Simulation summary

* AlGa₄P₂As₃ [Cm, #8]: WC m_e* 0.08 m_0
* Ti₃NbGe₅Si₃ [P2, #3], Zn(Ge) defect (next to 4 Ge, 1 Nb, 5 Si and 4 Ti), sublattice concentration 1/15: HSE06 ΔE_sub 0.60 eV
* gamma-Nb4N3 [I4/mmm], Pb substituting for Nb (5-fold site), 1 in 20: GAM ΔE_sub 5.06 eV
* Hg₃Zn₂S₅ [Cm, #8], Vac(S)⁰ defect (site 4 of 5), 30-atom supercell: MVS computed width of the largest electronic gap close to E_F 1.397 eV, computed HOMO-LUMO energy gap ΔE_HL 1.397 eV
* ScGeTe [P4/nmm]: AM05 computed bandgap energy 0.00 eV
* Pb₅CdSe₆ [C2/m, #12]: BLYP (remark: doubtful: it includes the strain energy of another functional's geometry) ΔE_f -0.56 eV/atom
* Y₃CoTe [P2₁/m, #11]: r2SCAN (remark: doubtful: it includes the strain energy of another functional's geometry) ΔE_f -0.67 eV/atom
* MnB₃ [C2/m, #12]: r2SCAN computed bandgap energy 0.00 eV
* SbSeCl, free-standing 2D crystal: HISS E_vac − E_CBM 4.56 eV
* Ag₃SbTe₄ [Pmn2₁, #31], Hf(Sb) defect, sublattice concentration 1/4: SevenNet-l3i5 (machine-learned potential) ΔE_sub -1.78 eV
* Au7AgSn2Sb2 [C2/m], Ge substituting for Sn, 1 in 8: PBEsol cell parameter a 5.701 Å, lattice parameter b 5.707 Å, unit-cell edge length c 16.43 Å, average of the 5 shortest interatomic distances from the doping site 2.574 Å, per-atom volume change ΔV/V_0 -0.676 %
* Ba₂As [Fm3̄m, #225], Ba(As)⁰ defect, 24-atom supercell: r2SCAN average outward displacement of the defect's nearest neighbors 0.335 Å, greatest distance moved by any host atom 0.335 Å
* LaPtInGa₂(1 0 0) surface [P4/nmm, #129], 4.4 Å thick film: PET-MAD-S 1.6 (machine-learned potential) surface energy σ 1.04 J m-2
* MoO2Cl2 [Cc], sheet, 2 layers: r2SCAN E_vac − E_CBM 5.90 eV
* MgCo₅Ga₄ [P4/mmm, #123]: GAM (remark: doubtful: it includes the strain energy of another functional's geometry) ΔE_f -0.31 eV/atom
* Na₂FeSe₂ [Ibam, #72], Ga(Fe) defect, sublattice concentration 1/6: HSE06 (remark: not the ground state) computed width of the largest electronic gap close to E_F 1.454 eV, computed HOMO-LUMO energy gap ΔE_HL 1.454 eV, net spin magnetic moment per cell 19 Bohr magnetons, maximum site-projected spin moment 3.446 Bohr magnetons
* Au4Ag3In2, (001) film, about 8 Å thick (on the ordered crystal's own axes): SG4 computed bandgap energy 0.00 eV
* Ag₂InBS₄ [I4̄, #82]: MS0 (remark: doubtful: it includes the strain energy of another functional's geometry) ΔE_f -0.36 eV/atom
* BaBr₂F₈ [I4̄, #82], Vac(Ba)⁰ defect (12-fold site), 44-atom supercell: PBEsol net spin magnetic moment per cell 2 Bohr magnetons, maximum site-projected spin moment 0.100 Bohr magnetons
* VOF₂ [Imm2, #44], free-standing 2D crystal, 3 monolayers: BEEF-vdW ionization energy 7.17 eV
* TaCrFe₂Ir₁₂ [Pmm2, #25]: PBEsol (remark: not the ground state) ΔE_f -0.23 eV/atom
* Ti₂TaCu₆ [P6/mmm, #191]: PET-MAD-S 1.6 (machine-learned potential) stiffness matrix element C44 23.48 GPa, Voigt-Reuss-Hill Poisson ratio ν_VRH 0.347, longitudinal sound speed in the polycrystalline material 4.676 km/s, transverse wave speed c_T in a polycrystalline solid 2.261 km/s, elastic Debye temperature θ_D 319.6 K
* fcc Ir [Fm-3m], neutral Ir interstitial, 27-atom cell, from the pure elements: PET-OMAD-S (machine-learned potential) formation energy 11.98 eV
* InLuO₃ [Cmcm, #63]: HSE06 ΔE_f -2.61 eV/atom
* Ca₂HFBrCl [I2₁2₁2₁, #24]: SevenNet-0+D3(BJ) (machine-learned potential) (remark: doubtful: it relaxed to a cell whose proportions differ from the given one's by over 8%) ΔE_f -2.42 eV/atom
* Ga₂TaSbO₈ [Cmmm, #65], Vac(Ga)⁰ defect, 24-atom supercell: PBEsol net spin magnetic moment per cell 3 Bohr magnetons, maximum site-projected spin moment 0.595 Bohr magnetons
* Zr₄IrGa(1 0 0) surface [I422, #97], 13.2 Å thick film: PET-OMAD-S (machine-learned potential) surface energy σ 1.89 J m-2
* LuSeO3Cl [Pnma], S substituting for O (2-fold site), 1 in 12: rev-vdW-DF2 computed width of the largest electronic gap close to E_F 3.568 eV, computed HOMO-LUMO energy gap ΔE_HL 3.568 eV
* ZrRhAs [P31m, #157]: HSE06 (remark: doubtful: the average over energy may be far from the value at the Fermi level itself, and can even change the other way) DOS within ~0.4 eV of E_F 0.371 states/eV per atom
* calcium titanate-type MgAl₂O₄, C(O) defect (next to 3 Al), 2.5% C doping: PBEsol net spin magnetic moment per cell 2 Bohr magnetons, maximum site-projected spin moment 0.998 Bohr magnetons
* SnAt2, sheet: PBEsol E_vac − E_CBM 3.93 eV
* ZrSe₂ [Fd3̄m, #227]: HSE06 computed bandgap energy 0.66 eV; vs experimental value: ZrSe2 (1T, P-3m1): band gap 1.1 eV